{"formula": "an antiparallel bilayer of H-WTe2 sliding from AbA BaB to AbA CbC stacking", "case": "sites lettered from the bottom, anions in capitals", "xc": "rev-vdW-DF2", "remark": "not checked against measurements", "lattice parameter fixed to that of the isolated monolayer [angstrom]": 3.531}